First-principles data

compound  case  method  remark  energy of the 0/-1 charge transition level above the valence-band maximum of silicon [eV]
interstitial H near the interface of SiO2 on Si(001) under 1.5% biaxial tension  host a-SiO₂, depth from interface 1: 5.5 Å, bonded neighbors: 1 O at q = +1, 1 Si at q = -1  HISS  one site in one model; a metastable level in HSE06; the same calculation in HSE06 missed its lab check  0.28